compound, symmetry, functional, a-axis lattice constant [Å], b-axis length [Å], length of lattice vector c [Å]
Ga4SeS3, Imm2, PBE+D3(BJ), 3.650, 31.22, 6.316